* orthorhombic CsRb₂TaS₂Se₂ (space group Fmm2): HSE06 (remark: doubtful: it includes the strain energy of another functional's geometry) ΔE_mix vs. Fmm2 Rb₃TaS₂Se₂ and Fmm2 Cs₃TaS₂Se₂ -6.024 meV per atom